{"compound": "palladium(IV) oxide (PdO2)", "space_group": "Pnnm", "method": "r2SCAN", "net spin moment [μB/atom]": 0.00}
{"compound": "NaCa3Ag2O6", "space_group": "Cm", "method": "r2SCAN+rVV10", "net spin moment [μB/atom]": 0.00}